Computed values

With r2SCAN+rVV10 shifted to the HSE06 gap, we obtain for C14H10N2O6V [P-1] a 589 nm refractive index along an indicatrix axis inclined at 34° to a of 1.56, a n(589 nm) at 23° from the b axis of 1.90 and a n at 589 nm along the indicatrix axis 56° from the crystallographic c axis of 2.08.